Formula & Case & Functional & Remark & Energy of the transition state less that on the clean surface, both relative to the gas [eV] \\
\hline
the reaction Ru(acac)2(CO)2* → Ru(acac)(CO)2* + acac* on Ru(10-15) precovered with 5.9 NH per nm² & 1.69 nm² cell, acac: acetylacetonate & RPBE//rev-vdW-DF2 & the layer rearranges into a higher form than its reference, and a lower one may exist; the search may have missed a lower arrangement of the layer; the clean surface was searched harder than the layer; DFT didn't follow the whole path; the clean surface's value is doubtful; it binds differently on the clean surface & 1.30 \\
the reaction CH3OH* → CH3* + OH* on Ir(111) precovered with 3.1 acac per nm² & 1.61 nm² cell, acac: acetylacetonate & rev-vdW-DF2 & this method missed its lab check on clean surfaces' barriers; the layer has a lower arrangement that the search missed; the search may have missed a lower arrangement of the layer; only an estimate, as no saddle converged; it binds differently on the clean surface; the clean surface's cell may differ in width & -0.38 \\
breakup of surface-bound RhH(PF$_3$)$_4$ into adsorbed RhH(PF$_3$)$_3$ and PF$_3$ fragments on the (111) face of rhodium already carrying 5.7 CO per square nanometer & supercell area of 1.57 nm² & r2SCAN+rVV10//rev-vdW-DF2 & the same calculation in rev-vdW-DF2 missed its lab check on clean surfaces' barriers; the slab's lower magnetic state isn't used; it binds differently on the clean surface; the clean surface's value is doubtful & 0.05 \\
dissociation of adsorbed SiH$_4$ into adsorbed SiH$_3$ and H on Si-precovered Mo(321) (5.4 Si atoms per nm²) & supercell area of 1.11 nm² & r2SCAN+rVV10//rev-vdW-DF2 & the same calculation in rev-vdW-DF2 missed its lab check on clean surfaces' barriers; the clean surface's value is doubtful & 0.78 \\